DFT results

According to MACE-MPA-0+D3(BJ) (machine-learned potential), ordered Ga0.5Al1.5O3 (space group R-3) (+2% (0001) biaxial strain, out-of-plane dimension fixed) has an E_strain of 13.03 meV per atom and an average in-plane stress (tensile positive) of 10.71 GPa.
According to r2SCAN, BaB2ZrO6 (space group R-3) (ε_biax = +2% in the (0001) plane) has an electron effective mass m* of 1.08 m_0.
According to PBEsol, GaVS4 (space group Cmmm) (at 6 GPa) has a cell length a of 7.707 angstrom, a cell parameter along the b axis of 8.028 angstrom, a c-axis lattice parameter of 3.333 angstrom, a mass per unit volume of 4.008 g/cm^3, a ⟨dNN⟩ of 2.282 angstrom and a distance from gallium to the closest atom in its first coordination shell of 2.297 angstrom.
According to MACE-MPA-0 (machine-learned potential), BaSrRu2O6 (space group Amm2) (remark: without LO-TO splitting) has a highest optical phonon frequency at Γ of 526 1/cm.
According to PBEsol, GaAlSb2 (space group Cm) (+2.4% uniaxial strain along [100]) has an atomic volume of 29 Å3/atom.
At the PBEsol level, cadmium phosphide (Cd3P2) (space group Pn-3m) (remark: doubtful) shows a density of electronic states g(E) within roughly 0.2 eV on either side of the Fermi level of 0.100 states/eV per atom.
According to PBEsol, Mn4Te3Se (space group R-3m) (+1.5% uniaxial strain along [0001]) has a magnetic moment of 0.0 μB per atom.
At the MACE-MPA-0+D3(BJ) (machine-learned potential) level, ordered BaSe0.5S0.5 (space group P4/mmm) (ε_biax = +3.6% in the (001) plane) shows an E_strain of 26.46 meV per atom and an average in-plane stress (tensile positive) of 3.130 GPa.
According to HSE06@PBE, GaAlN2 (space group Pmn21) (at 6 GPa) has a computed direct gap Eg,dir of 4.532 eV.
According to PBEsol, molybdenum diselenide (MoSe2) (space group Pa-3) (P = 3 GPa) has a magnetic moment of 0.6 μB per atom.
According to PET-OMAD-S (machine-learned potential), titanium tungsten nitride (TiWN) (space group Cm) has a lowest ω_opt(Γ) (< 0 if imaginary) of 119.4 1/cm.
At the PBE level, carbon dioxide (CO2) (space group Ima2) (remark: doubtful: it includes the strain energy of another functional's geometry) shows a formation energy of -0.8 eV/atom.
At the PBEsol level, niobium vanadium silicide (Nb2VSi6) (space group C222) shows a cell length a of 4.676 angstrom, a cell parameter along the b axis of 8.187 angstrom, a c-axis lattice parameter of 6.487 angstrom, a mass per unit volume of 5.420 g/cm^3 and a ⟨dNN⟩ of 2.519 angstrom.
According to LAK, zirconium molybdenum nitride (ZrMoN2) (space group R-3m) has a density of electronic states g(E) within roughly 0.2 eV on either side of the Fermi level of 0.524 states/eV per atom.
At the LDA level, Ge2In2O5 (space group P-3m1) (lattice fixed to that of Ge2Ga2O5) shows a harmonic average of the effective mass of holes over crystal directions of 0.710 m_0.
At the PBEsol+D3(BJ) level, HgBe3S2Se2 (space group Pmm2) (+2% biaxial strain in the (010) plane, other dimensions held) shows an electron effective mass m* of 0.21 m_0.
According to PET-OMat-S (machine-learned potential), cesium lead tin chloride (Cs2PbSnCl6) (space group P4/mmm) (remark: without LO-TO splitting) has a highest optical phonon frequency at Γ of 226 1/cm.
According to PBE+D3(BJ), WMoSe4 (space group Pmma) (+0.5% biaxial strain in the (001) plane) (remark: doubtful) has a static dielectric constant ε0 of 14.
At the LDA level, bismuth scandate (BiScO3) (space group R3c) (lattice fixed to that of BiFeO3) shows a computed Eg of 3.0 eV.
According to PET-OMAD-S (machine-learned potential), AlBN2 (space group P3m1) has an atomic volume of 8 Å3/atom.
At the PBEsol level, intermetallic Co6Pd (space group C2/m) (ε_biax = -2.4% in the (001) plane) shows a magnetic moment of 1.4 μB per atom.
According to LDA, an atomically thin sheet of arsenic triiodide (AsI3) has an electron effective mass m* of 0.30 m_0.
According to revPBE, Ga6P5As (space group P3m1) has a computed direct gap Eg,dir of 1.409 eV.
According to PBE0@PBE, ordered Sb2Se0.5S2.5 (space group P2_1/m) has a computed direct gap Eg,dir of 2.299 eV.